Formula  Symmetry  System  Method  Theoretical band gap [eV]
ZrTiSe4  P2/m  freestanding sheet, N = 2 layers  r2SCAN+D3(BJ)  0.0
Ga4PN3  P3m1  -  GGA-PBEsol  0.0